DFT results

Q: What does r2SCAN give for CsLiMnO3 (No. 63)?
A: The maximum spin magnetic moment on a single atom is 2.710 μB.